Computed values

formula & system & theory & remark & log10 of the rate constant for desorption in s⁻¹ at 200 °C & log10 of the rate constant for desorption in s⁻¹ at 300 °C & log10 of the rate constant for desorption in s⁻¹ at 400 °C \\
\hline
CH2NH adsorbed on Mo/Si-terminated tetragonal MoSi2(110) & - & detailed balance with unit sticking on rev-vdW-DF2 & this method missed its lab check on binding energies & -4.4 & -0.5 & 2.2 \\
cyclo[C(CHCH₃)CHCHCHCH] on Si-terminated IrSi(011) (axes b < a < c) & - & detailed balance with unit sticking on rev-vdW-DF2 & this method missed its lab check on binding energies & -4.1 & 0.0 & 2.8 \\
CH₄ adsorbed on the Ru(101̄1) surface & - & detailed balance with unit sticking on optB88-vdW//rev-vdW-DF2 & the same calculation in rev-vdW-DF2 missed its lab check on binding energies & 11.2 & 11.4 & 11.5 \\
HF* on Ni/Si-terminated NiSi(111) & - & detailed balance with unit sticking on r²SCAN+rVV10//rev-vdW-DF2 & the same calculation in rev-vdW-DF2 missed its lab check on binding energies & 11.3 & 11.7 & 11.9 \\
CH₃CH₂CH₃ adsorbed on the Ir(211) surface & - & detailed balance with unit sticking on r²SCAN+rVV10//rev-vdW-DF2 & the same calculation in rev-vdW-DF2 missed its lab check on binding energies & 7.9 & 9.2 & 10.1 \\
MoF₆(ads) on Mo₃Si(110) with Si termination & - & detailed balance with unit sticking on r²SCAN+rVV10//rev-vdW-DF2 & the same calculation in rev-vdW-DF2 missed its lab check on binding energies & -11.7 & -7.0 & -3.8 \\
AlF adsorbed on the Mo(321) surface & - & detailed balance with unit sticking on RPBE//rev-vdW-DF2 & the same calculation in rev-vdW-DF2 missed its lab check on binding energies & -13.1 & -8.2 & -4.7 \\
Ti(N(CH3)2)3Cp adsorbed on Al-terminated γ-TiAl(110) & - & detailed balance with unit sticking on rev-vdW-DF2 & this method missed its lab check on binding energies & 10.1 & 11.8 & 13.0 \\
SiCl₄ adsorbed on the Co(0001) surface & - & detailed balance with unit sticking on rev-vdW-DF2 & this method missed its lab check on binding energies & 11.7 & 12.3 & 12.7 \\
HCHO adsorbed on Si-terminated MnP-type RhSi(011) (axes b < a < c) & - & detailed balance with unit sticking on r²SCAN+rVV10//rev-vdW-DF2 & the same calculation in rev-vdW-DF2 missed its lab check on binding energies & -1.6 & 1.7 & 3.9 \\
Al(N(CH₃)₂)2F adsorbed on the Al/Co-terminated CoAl(110) surface & - & detailed balance with unit sticking on r²SCAN+rVV10//rev-vdW-DF2 & the same calculation in rev-vdW-DF2 missed its lab check on binding energies; the slab's lower magnetic state isn't used & -8.3 & -3.5 & -0.1 \\
CH₂CHOH adsorbed on the Cu(111) surface & - & detailed balance with unit sticking on rev-vdW-DF2 & this method missed its lab check on binding energies & 11.5 & 12.2 & 12.7 \\
atomic iodine adsorbed on Al-terminated Al₃Ti(110) & - & detailed balance with unit sticking on RPBE//rev-vdW-DF2 & the same calculation in rev-vdW-DF2 missed its lab check on binding energies & -10.3 & -6.1 & -3.1 \\
CH2NH adsorbed on Si-terminated PtSi(011) (axes b < a < c) & - & detailed balance with unit sticking on RPBE//rev-vdW-DF2 & the same calculation in rev-vdW-DF2 missed its lab check on binding energies & 2.4 & 4.9 & 6.7 \\
adsorbed Al(N(CH₃)₂)Cl₂ on the mixed Al–Ir-terminated (110) facet of IrAl & - & detailed balance with unit sticking on optB88-vdW//rev-vdW-DF2 & the same calculation in rev-vdW-DF2 missed its lab check on binding energies & -8.6 & -3.9 & -0.7 \\
Ni(dmap)2 adsorbed on Ni-terminated δ-Ni2Si(100) (axes b < a < c) & dmap: 1-dimethylamino-2-propoxide & detailed balance with unit sticking on rev-vdW-DF2 & this method missed its lab check on binding energies & -8.8 & -4.0 & -0.7 \\
NH3 adsorbed on Si-terminated ZrSi2(021) (axes c < a < b) & - & detailed balance with unit sticking on rev-vdW-DF2 & this method missed its lab check on binding energies & 6.7 & 8.2 & 9.3 \\
CH₃N(CH₃)CH₂CHNCH₃(ads) on CoSi₂(111) with Si termination & - & detailed balance with unit sticking on optB88-vdW//rev-vdW-DF2 & the same calculation in rev-vdW-DF2 missed its lab check on binding energies & -0.8 & 2.8 & 5.3 \\
TiCpCl3 adsorbed on Si-terminated C49-TiSi2(021) (axes a < c < b) & - & detailed balance with unit sticking on r²SCAN+rVV10//rev-vdW-DF2 & the same calculation in rev-vdW-DF2 missed its lab check on binding energies & 9.9 & 11.1 & 11.9 \\
SiCl3I adsorbed on Si-terminated NbSi2(10-12) & - & detailed balance with unit sticking on rev-vdW-DF2 & this method missed its lab check on binding energies & 11.2 & 12.0 & 12.6 \\
Si₂Cl₆* on Co/Si-terminated CoSi(100) & - & detailed balance with unit sticking on rev-vdW-DF2 & this method missed its lab check on binding energies; some starts fell apart, so it may be short-lived & -0.1 & 3.0 & 5.1 \\
Al(N(CH3)2)I2 adsorbed on Al-terminated θ-CuAl2(001) & - & detailed balance with unit sticking on optB88-vdW//rev-vdW-DF2 & the same calculation in rev-vdW-DF2 missed its lab check on binding energies & -7.1 & -2.7 & 0.4 \\
SiHI3 adsorbed on Ru/Si-terminated CsCl-type RuSi(110) & - & detailed balance with unit sticking on rev-vdW-DF2 & this method missed its lab check on binding energies & 6.0 & 7.9 & 9.2 \\
SiH₃Br(ads) on TaSi₂(101̄2) with Si termination & - & detailed balance with unit sticking on rev-vdW-DF2 & this method missed its lab check on binding energies & 12.0 & 12.5 & 12.8 \\
CH₃OH adsorbed on the W(110) surface & - & detailed balance with unit sticking on r²SCAN+rVV10//rev-vdW-DF2 & the same calculation in rev-vdW-DF2 missed its lab check on binding energies & 5.6 & 7.4 & 8.6 \\
Al(N(CH₃)₂)3/Al₃Ta(110) (Al-terminated) & - & detailed balance with unit sticking on rev-vdW-DF2 & this method missed its lab check on binding energies & -10.9 & -5.6 & -1.8 \\
Ru(dmbd)(CO)3 adsorbed on Al-terminated RuAl(100) & dmbd: 2,3-dimethylbutadiene & detailed balance with unit sticking on optB88-vdW//rev-vdW-DF2 & the same calculation in rev-vdW-DF2 missed its lab check on binding energies & 4.7 & 7.3 & 9.1 \\